1. CoIn4 (Im-3m): PET-OMat-S (machine-learned potential) volume per atom 23.4 Å3/atom